Computed values

alpha-GeSe [Pnma], Re on Ge's site / DD-RSH-CAM (remark: this charge state isn't settled) / Re–Se nearest-neighbour bond length for charge +1: 2.50 angstrom / off-center displacement of Re (charge state +1): 0.91 angstrom / Re–Se nearest-neighbour bond length for charge 0: 2.51 angstrom / off-center displacement of Re (charge state 0): 1.00 angstrom / Re–Ge nearest-neighbour bond length for charge -1: 2.49 angstrom / off-center displacement of Re (charge state -1): 0.99 angstrom
As2Se3 [C2/m], Re on As's site, on the 4i site with 6 Se neighbours at a mean 2.68 Å / DD-RSH-CAM / Re–Se nearest-neighbour bond length for charge +1: 2.50 angstrom / off-center displacement of Re (charge state +1): 0.16 angstrom / Re–Se nearest-neighbour bond length for charge 0: 2.53 angstrom / off-center displacement of Re (charge state 0): 0.19 angstrom / Re–As nearest-neighbour bond length for charge -1: 2.47 angstrom / off-center displacement of Re (charge state -1): 0.52 angstrom